First-principles data

r2SCAN+rVV10 run on Cs3SbSe4 [#62] finished: calculated direct band gap with SOC = 1.92 eV
r2SCAN+rVV10 run on TlBaBiBr6 [P-31c] finished: calculated direct band gap with SOC = 2.05 eV
r2SCAN+rVV10 run on SrSn3Te4 [Cmmm] finished: calculated direct band gap with SOC = 0.12 eV
r2SCAN meta-GGA run on Li3Mg5SnAs3 [#160] finished: calculated direct band gap with SOC = 0.47 eV